First-principles data

La replacing Sr in SrTaNO2 [I4cm] (1 in 8) was studied in PET-MAD-S 1.6 (machine-learned potential), where its substitution energy equals -0.51 eV.

Within BEEF-vdW, In replacing Pd (site 2 of 3) in Zr3Pd4 [R-3] (1 in 16) is found to have a substitution energy of 0.95 eV.

Cu replacing Zn (site 1 of 5) in HgZn5Se6 [P1] (1 in 20) was studied in GGA-PBEsol (remark: doubtful), where its substitution energy equals 1.47 eV.

Within SevenNet-l3i5+D3(BJ) (machine-learned potential), B replacing Cu in copper(II) metasilicate (CuSiO3) [Pmma] (1 in 8) (remark: not the ground state) is found to have a substitution energy of -1.09 eV.

Within N12, Cu replacing Zn in RbZnInAs2 [C2/m] (1 in 6) (remark: doubtful: it includes the strain energy of another functional's geometry) is found to have a substitution energy of 0.59 eV.

Within r²SCAN, Y replacing Hf in ScHfP2 [I4_1/amd] (1 in 8) is found to have a substitution energy of -0.80 eV.

Mo replacing Sc (site 1 of 3) in Sc5HfN6 [C2/m] (1 in 15) was studied in r²SCAN (remark: doubtful), where its substitution energy equals 3.66 eV.

Within GGA-PBEsol, Zr replacing Nb (site 2 of 2) in Hf2Nb3C5 [C2/m] (1 in 9) is found to have a substitution energy of -0.61 eV.

Bi replacing As in 2H-gallium(III) arsenide (1 in 24) was studied in LDA (remark: doubtful: it includes the strain energy of another functional's geometry), where its substitution energy equals 1.18 eV.

Se replacing P (next to 6 Hf and 3 Os) in HfOsP [P31m] (1 in 9) was studied in GGA-PBEsol, where its substitution energy equals 1.88 eV.

Within BEEF-vdW, Nb replacing Bi (next to 3 S) in sulphotsumoite (Bi3Te2S) (1 in 18) (remark: doubtful: it includes the strain energy of another functional's geometry) is found to have a substitution energy of 0.05 eV.

Within MACE-MPA-0+D3(BJ) (machine-learned potential), Te substituting for Se (site 4 of 4) in W3MoSe8 [P-6m2] (1 in 24) is found to have a substitution energy of 0.81 eV.

Pb replacing Ga in CoGaSn [F-43m] (1 in 8) was studied in PET-MAD-S 1.6 (machine-learned potential), where its substitution energy equals 0.90 eV.

Within WC, Pb substituting for Ti in Ti4O5 [I4/m] (1 in 16) (remark: doubtful: it includes the strain energy of another functional's geometry) is found to have a substitution energy of 6.86 eV.

Hg replacing Al in Mg3ZnAl3 [P6_3/m] (1 in 12) was studied in PET-MAD-S 1.6 (machine-learned potential), where its substitution energy equals -0.01 eV.

Si substituting for Ge in Nb4GeC2Sb [P-6m2] (1 in 4) was studied in GGA-PBEsol, where its substitution energy equals 0.00 eV.

Si substituting for O (site 1 of 2) in Ta2VO6 [P42/mnm] (1 in 24) was studied in r²SCAN (remark: not the ground state), where its substitution energy equals 8.85 eV.

Within GGA-PBEsol, Bi replacing Si (site 3 of 3) in beta′-Mg9Si5 (1 in 10) is found to have a substitution energy of 0.05 eV.

Li replacing Zn in YHfZn2 [P4/mmm] (1 in 16) was studied in r²SCAN, where its substitution energy equals 0.98 eV.

Within GGA-PBEsol, Au substituting for Cd in CdSiP2 [I-42d] (1 in 10) is found to have a substitution energy of 0.76 eV.

Within HSE, Hf replacing La (site 1 of 2) in lanthanum aluminum germanide (LaAlGe) [P6_3/mmc] (1 in 12) is found to have a substitution energy of 2.44 eV.

Sn replacing Al in Ti2Pd9Al [P4/mmm] (1 in 4) was studied in r²SCAN, where its substitution energy equals 0.57 eV.

Zr replacing Te in beta-tellurium(VI) oxide (1 in 8) was studied in r²SCAN, where its substitution energy equals -3.92 eV.

Within GGA-PBEsol, Mg substituting for Ag in NaY2AgSe4 [P2/m] (1 in 4) is found to have a substitution energy of -1.42 eV.

Within PET-MAD-S 1.6+D3(BJ) (machine-learned potential), Ta substituting for Sn (site 1 of 2) in ZrSnS4 [P1] (1 in 4) is found to have a substitution energy of -2.28 eV.

Fe substituting for Cu in CuAlTe2 [I-42d] (1 in 8) was studied in r2SCAN+rVV10 (remark: doubtful: it includes the strain energy of another functional's geometry), where its substitution energy equals 0.95 eV.

Within r²SCAN, Ir substituting for Pt (11-fold site) in Pt5SnP [P4/mmm] (1 in 20) is found to have a substitution energy of 0.11 eV.

Within LDA, Zn replacing Si in chalcopyrite magnesium silicon arsenide (1 in 10) (remark: doubtful: it includes the strain energy of another functional's geometry) is found to have a substitution energy of 1.54 eV.

Within GGA-PBEsol, I replacing At (2-fold site) in a sheet of LaAt3 (1 in 24) is found to have a substitution energy of -0.39 eV.

Cl replacing Te (site 2 of 2) in Pt2S2SeTe [P3m1] (1 in 6) was studied in r2SCAN+rVV10, where its substitution energy equals -0.03 eV.

Within HSE, Fe substituting for W in Zr2W2C3 [R-3m] (1 in 8) is found to have a substitution energy of 1.25 eV.

Within PET-OMAD-S (machine-learned potential), Sn substituting for Sb in GaAl2P2Sb [Imm2] (1 in 5) is found to have a substitution energy of 0.78 eV.